| Crystal | Symmetry | Case | Method | Remark | Result |
|---|---|---|---|---|---|
| ordered Zr₀.₅Ti₀.₅O₂ | P2₁, no. 4 | (001) face, 5.1 Å thick film | r2SCAN | - | electron affinity χ 1.6 eV |
| CdH2O2 | P-3m1 | - | rev-vdW-DF2 | - | direction-averaged hole mass mh (harmonic mean) 1.176 m0 |
| ordered Sb₂S₁.₅Te₁.₅ | Cm, no. 8 | - | PBE+D3(BJ) | - | mean interlayer d-spacing 9.627 Å |
| In₄AlPAs₄ | Cm, no. 8 | neutral Alᵢ, 30-atom simulation cell, with respect to the elemental phases | PBE | doubtful | formation enthalpy 2.4 eV |
| GeSiN₂O | Cm, no. 8 | neutral Ge_Si, periodic cell with 30 atoms | HSE06 | - | calculated maximum bandgap in the neighbourhood of the Fermi energy 5.235 eV; calculated HOMO-LUMO gap 5.235 eV |
| lithium orthosilicate (Li₄SiO₄) | Cmcm, no. 63 | - | LDA | - | cell volume per atom 9 Å³ per atom |
| ZnSiPAs | R3m, no. 160 | Bi_Zn, 1 in every 7 substituted | LDA | doubtful: it includes the strain energy of another functional's geometry | substitution energy E_sub 2.1 eV |
| Ga₃Al₂P₄As | Cm, no. 8 | (010) face, 5.8 Å thick film | PBE | - | electron affinity χ 5.0 eV |